DFT results

According to HSE06, an O vacancy near the interface of SiO2 on GaN(1-100) (3.9 Å into the amorphous SiO2 from interface 1, at a site bonded to 2 Si) (remark: one site in one model) has a total spin magnetization in charge state 0 of 0.00 μ_B and a shortest Si-Si distance across the vacancy in charge state 0 of 2.33 angstrom.
According to HSE06, a C dangling bond (backed by three Si, a C adatom over a second-layer C) with added H near the interface of nitrided SiO2 on the polar faces of 4H-SiC (0.4 Å into the amorphous SiO2 from interface 1, the Si face, (0001), of 4H-SiC against nitrided SiO2) (remark: one site in one model) has a total spin magnetization in charge state 0 of 0.00 μ_B.
According to HSE06, N_O with added H near the a-Al$_{2}$O$_{3}$/a-InGaZnO$_{4}$ interface (6.6 angstroms inside the InGaZnO$_{4}$ (amorphous) from interface 2) (remark: one site in one model) has a total spin magnetization in charge state +1 of 1 μ_B and a largest Hirshfeld-projected spin on any one atom, an N atom, charge state +1 of 0.75 μ_B.
According to HSE06, an As vacancy near the interface of Al2O3 on Ga-terminated GaAs(001) (7.6 Å into the GaAs from interface 1, the upper cation-terminated (001) face of GaAs against Al2O3, at a site bonded to 4 Ga) (remark: one site in one model) has a total spin magnetization in charge state 0 of 1 μ_B, a shortest Ga-Ga distance across the vacancy in charge state 0 of 2.89 angstrom and a largest Hirshfeld-projected spin on any one atom, an Ga atom, charge state 0 of 0.32 μ_B.
At the HSE06 level, the B interstitial near the SiO$_{2}$/Si(001) interface (model 2) (0.6 Å into the Si from interface 1, bonded to 2 O + 1 Si at charge +1, bonded to 2 O + 1 Si at charge -1) (remark: one site in one model) shows a total spin magnetization in charge state +1 of 0.00 μ_B, a distance from the B atom to its nearest bonded neighbor, O, in the +1 charge state of 1.357 angstrom and an IAO charge of the B atom, charge state +1 of 0.36 e.
At the HSE06 level, an As vacancy with added NH near the interface of Al2O3 on cation-terminated In0.5Ga0.5As(001) (depth 2.0 Å in In$_{0.5}$Ga$_{0.5}$As from interface 1, upper cation-terminated In$_{0.5}$Ga$_{0.5}$As(001)/Al$_{2}$O$_{3}$ interface) (remark: one site in one model) shows a total spin magnetization in charge state 0 of 1 μ_B and a largest Hirshfeld-projected spin on any one atom, an In atom, charge state 0 of 0.32 μ_B.
According to HSE06, V_Si near the interface of a pseudomorphic Ge film on Si(001) (0.7 Å into the Si from interface 1, at a site bonded to 2 Ge + 2 Si) (remark: one site in one model) has a total spin magnetization in charge state 0 of 0.00 μ_B and a shortest Ge-Ge distance across the vacancy in charge state 0 of 2.93 angstrom.
According to HSE06, interstitial H near the interface of Si3N4 on GaN(1-100) (0.8 Å into the amorphous Si3N4 from interface 2, bonded to 1 N at charge +1, bonded to 1 Ga + 1 Si at charge -1) (remark: one site in one model) has a total spin magnetization in charge state -1 of 0.00 μ_B, a distance from the H atom to its nearest bonded neighbor, Ga, in the -1 charge state of 1.611 angstrom and an IAO charge of the H atom, charge state -1 of -0.21 e.
At the HSE06 level, interstitial H near the interface of SiO$_{2}$ on Si$_{0.75}$Ge$_{0.25}$(001) strained to Si (on the a-SiO$_{2}$ side, 1.0 Å from interface 2, bonds: 1 O at charge +1, 1 Si at charge -1) (remark: one site in one model) shows a total spin magnetization in charge state +1 of 0.00 μ_B, a distance from the H atom to its nearest bonded neighbor, O, in the +1 charge state of 0.997 angstrom and an IAO charge of the H atom, charge state +1 of 0.41 e.
According to HSE06-D3(BJ) on r²SCAN+rVV10 geometries, a single Br atom on free-standing graphene with a divacancy whose 4 edge carbons are substituted by O (permeation TS) (remark: bonds of the sheet break open) has a net magnetic moment of 1 μ_B.
According to HSE06, H-decorated O vacancy near the interface of amorphous ZrO$_{2}$ on amorphous Al$_{2}$O$_{3}$ (5.2 angstroms inside the Al$_{2}$O$_{3}$ (amorphous) from interface 1) (remark: one site in one model) has a total spin magnetization in charge state 0 of 1 μ_B, a distance from the H atom to its nearest bonded neighbor, Al, in the 0 charge state of 1.622 angstrom, an IAO charge of the H atom, charge state 0 of -0.21 e and a largest Hirshfeld-projected spin on any one atom, an Al atom, charge state 0 of 0.34 μ_B.
According to HSE06, an O vacancy with added S near the interface of amorphous HfO2 on amorphous In2O3 (0.0 Å into the amorphous HfO2 from interface 1) (remark: one site in one model; the defect moves or rebonds away from this site; its depth differs with its charge) has a total spin magnetization in charge state +6 of 0.00 μ_B, a distance from the S atom to its nearest bonded neighbor, O, in the +6 charge state of 1.488 angstrom and an IAO charge of the S atom, charge state +6 of 1.87 e.
At the HSE06-D3(BJ) on r²SCAN+rVV10 geometries level, F (one atom) on suspended Stone-Wales-defective graphene (permeation TS) (remark: bonds of the sheet break open) shows a net magnetic moment of 1 μ_B.
According to HSE06, the H-decorated V_Ga near the Al$_{2}$SiO$_{5}$/GaN(0001) interface (3.5 Å inside GaN from interface 1, Al$_{2}$SiO$_{5}$/GaN on the (0001) Ga face) (remark: one site in one model; a broken-symmetry spin state) has a total spin magnetization in charge state +1 of 1 μ_B, a distance from the H atom to its nearest bonded neighbor, N, in the +1 charge state of 1.019 angstrom, an IAO charge of the H atom, charge state +1 of 0.29 e and a largest Hirshfeld-projected spin on any one atom, an N atom, charge state +1 of 0.78 μ_B.
At the HSE06 level, Si on Hf's site near the interface of monoclinic HfO2(001) on amorphous SiO2 (m-HfO$_{2}$, 0.4 Å from interface 2, 7×O coordination) (remark: one site in one model) shows a total spin magnetization in charge state 0 of 0.00 μ_B, a distance from the Si atom to its nearest bonded neighbor, O, in the 0 charge state of 1.606 angstrom and an IAO charge of the Si atom, charge state 0 of 1.78 e.
According to HSE06, O_i point defect near the interface of a-La$_{2}$O$_{3}$ on a-SiO$_{2}$ (a-La$_{2}$O$_{3}$, 2.7 Å from interface 1, neighbours 2 La + 1 O at q = 0, 3 La + 1 Si at q = -2) (remark: one site in one model; the defect moves or rebonds away from this site) has a total spin magnetization in charge state -2 of 0.00 μ_B, a distance from the O atom to its nearest bonded neighbor, Si, in the -2 charge state of 1.611 angstrom and an IAO charge of the O atom, charge state -2 of -0.90 e.
According to HSE06, O_i point defect near the interface of a-Hf$_{0.5}$Zr$_{0.5}$O$_{2}$ on a-SiO$_{2}$ (distance to interface 2 = 5.8 Å, in a-Hf$_{0.5}$Zr$_{0.5}$O$_{2}$, CN(O) = 2 at q = +2, CN(Hf) = 1 and CN(Zr) = 2 at q = -2) (remark: one site in one model; its depth differs with its charge) has a total spin magnetization in charge state +1 of 1 μ_B, an O–O bond length, the shortest bond of the O atom, in charge state +1 of 1.309 angstrom, an IAO charge of the O atom, charge state +1 of -0.09 e and a largest Hirshfeld-projected spin on any one atom, an O atom, charge state +1 of 0.65 μ_B.
At the rev-vdW-DF2 on r²SCAN+rVV10 geometries level, single B atom on free-standing 1H-WS$_{2}$ (monolayer), two S vacancies, one per face, at the shortest possible distance (at its landing spot on the sheet) shows a net magnetic moment of 1 μ_B.
At the HSE06 level, interstitial O near the interface of HfO2 on GaN(0001) (3.5 Å into the amorphous HfO2 from interface 1, the Ga face, (0001), of GaN against HfO2, bonded to 3 Hf + 1 O at charge 0, bonded to 4 Hf at charge -2) (remark: one site in one model) shows a total spin magnetization in charge state 0 of 0.00 μ_B, an O–O bond length, the shortest bond of the O atom, in charge state 0 of 1.437 angstrom and an IAO charge of the O atom, charge state 0 of -0.42 e.
According to HSE06, S-decorated O vacancy near the interface of amorphous Al$_{2}$O$_{3}$ on amorphous In$_{3}$GaZn$_{2}$O$_{8}$ (0.4 angstroms inside the In$_{3}$GaZn$_{2}$O$_{8}$ (amorphous) from interface 1) (remark: one site in one model; the passivant doesn't stay bonded at the defect; its depth differs with its charge) has a total spin magnetization in charge state +6 of 0.00 μ_B, a distance from the S atom to its nearest bonded neighbor, O, in the +6 charge state of 1.506 angstrom and an IAO charge of the S atom, charge state +6 of 1.68 e.
At the HSE06 level, a Ge vacancy near the interface between SiO$_{2}$ and relaxed Si$_{0.25}$Ge$_{0.75}$(001) (2.1 angstroms inside the Si$_{0.25}$Ge$_{0.75}$ from interface 2, at a site with 2 Ge and 2 Si bonds) (remark: one site in one model; the carrier is trapped on other atoms nearby) shows a total spin magnetization in charge state -2 of 0.00 μ_B and a shortest Si-Ge distance across the vacancy in charge state -2 of 2.48 angstrom.
According to HSE06, interstitial O near the a-SiO$_{2}$/a-InGaZnO$_{4}$ interface (model 2) (6.3 Å into the amorphous InGaZnO4 from interface 2, bonded to 1 Ga + 1 In + 1 Zn at charge +2, bonded to 1 Ga + 1 In + 1 Zn at charge -2) (remark: one site in one model) has a total spin magnetization in charge state +1 of 1 μ_B, an O–O bond length, the shortest bond of the O atom, in charge state +1 of 1.316 angstrom, an IAO charge of the O atom, charge state +1 of -0.36 e and a largest Hirshfeld-projected spin on any one atom, an O atom, charge state +1 of 0.57 μ_B.
According to HSE06, a single Ti atom adsorbed on a free-standing 2H-MoS$_{2}$ monolayer at +2% biaxial strain (remark: such sites, shapes and spins missed their lab check) has a total spin magnetisation (q = +2) of 2 μ_B, a d$_{NN}$(Ti–S), q = +2 of 2.44 angstrom, a vertical height of Ti above the outermost atomic layer of the monolayer, charge state +2 of 1.54 angstrom, a Bader charge of the Ti atom in charge state +2 of 1.44 e, a total spin magnetisation (q = +1) of 3 μ_B and a d$_{NN}$(Ti–S), q = +1 of 2.43 angstrom.
At the rev-vdW-DF2 on r²SCAN+rVV10 geometries level, an individual H atom on a defect-free, free-standing trigonal prismatic (1H) WS$_{2}$ monolayer (at its landing spot on the sheet) shows a net magnetic moment of 1 μ_B.
At the HSE06 level, an In dangling bond (backed by two P and one O) with added OH near the interface of Al2O3 on In-terminated InP(001) (depth 0.4 Å in InP from interface 1, upper cation-terminated InP(001)/Al$_{2}$O$_{3}$ interface) (remark: one site in one model; the passivant also bonds to other atoms) shows a total spin magnetization in charge state 0 of 0.00 μ_B.
According to HSE06+D3(BJ), a near-interface V_N–F complex for h-BN on single-layer WSe$_{2}$ (1.9 Å into the h-BN from interface 1) (remark: one site in one model) has a total spin magnetization in charge state +2 of 0.00 μ_B, a distance from the F atom to its nearest bonded neighbor, B, in the +2 charge state of 1.502 angstrom and an IAO charge of the F atom, charge state +2 of -0.16 e.
According to HSE06, nitrogen on the oxygen site near the interface of a-HfO$_{2}$ on a-In$_{3}$GaZn$_{2}$O$_{8}$ (site in the amorphous In$_{3}$GaZn$_{2}$O$_{8}$ film, 0.5 Å off interface 1, bonds to 1 gallium, 1 hafnium and 1 zinc) (remark: one site in one model; its depth differs with its charge) has a total spin magnetization in charge state +4 of 1 μ_B, a distance from the N atom to its nearest bonded neighbor, O, in the +4 charge state of 1.308 angstrom, an IAO charge of the N atom, charge state +4 of 0.05 e and a largest Hirshfeld-projected spin on any one atom, an N atom, charge state +4 of 0.60 μ_B.
At the HSE06 level, Ga_Si near the SiO$_{2}$/Al$_{0.25}$Ga$_{0.75}$N heterointerface on the polar faces (3.7 Å on the a-SiO$_{2}$ side of interface 1, Al$_{0.25}$Ga$_{0.75}$N(0001) metal face, site bonded to 4 O atoms) (remark: one site in one model) shows a total spin magnetization in charge state -1 of 0.00 μ_B, a distance from the Ga atom to its nearest bonded neighbor, O, in the -1 charge state of 1.741 angstrom and an IAO charge of the Ga atom, charge state -1 of 1.29 e.
According to HSE06, Ga_i point defect near the interface of a-Al$_{2}$O$_{3}$ on a-InGaZn$_{4}$O$_{7}$ (4.7 Å into the amorphous Al2O3 from interface 1, bonded to 5 O at charge +3, bonded to 1 Al + 2 O at charge +1) (remark: one site in one model) has a total spin magnetization in charge state +2 of 1 μ_B, a distance from the Ga atom to its nearest bonded neighbor, O, in the +2 charge state of 1.873 angstrom, an IAO charge of the Ga atom, charge state +2 of 0.84 e and a largest Hirshfeld-projected spin on any one atom, an Ga atom, charge state +2 of 0.48 μ_B.
At the HSE06 level, an O vacancy near the interface of orthorhombic HfO$_{2}$(100) on amorphous Al$_{2}$O$_{3}$ (site 4.6 Å deep in the orthorhombic HfO$_{2}$ layer from interface 2, bound to 3 Hf atoms) (remark: one site in one model) shows a total spin magnetization in charge state +1 of 1 μ_B, a shortest Hf-Hf distance across the vacancy in charge state +1 of 3.62 angstrom and a largest Hirshfeld-projected spin on any one atom, an Hf atom, charge state +1 of 0.28 μ_B.
According to HSE06, Ga_i point defect near the interface of a-Al$_{2}$O$_{3}$ on a-InGa$_{3}$Zn$_{2}$O$_{8}$ (a-InGa$_{3}$Zn$_{2}$O$_{8}$, 1.8 Å from interface 1, bonding 4 O (charge +3) / 3 O + 1 Zn (charge +1)) (remark: one site in one model; its depth differs with its charge) has a total spin magnetization in charge state +3 of 0.00 μ_B, a distance from the Ga atom to its nearest bonded neighbor, O, in the +3 charge state of 1.795 angstrom and an IAO charge of the Ga atom, charge state +3 of 1.03 e.
At the HSE06 level, interstitial hydrogen near the interface between HfSiO$_{4}$ and Si(001) (3.7 Å from interface 1 into the Si, upper Si(001)–HfSiO$_{4}$ interface, q = +1: bonded to 2 Si, q = -1: bonded to 1 Si) (remark: one site in one model) shows a total spin magnetization in charge state 0 of 1 μ_B, a distance from the H atom to its nearest bonded neighbor, Si, in the 0 charge state of 1.583 angstrom, an IAO charge of the H atom, charge state 0 of -0.11 e and a largest Hirshfeld-projected spin on any one atom, an Si atom, charge state 0 of 0.26 μ_B.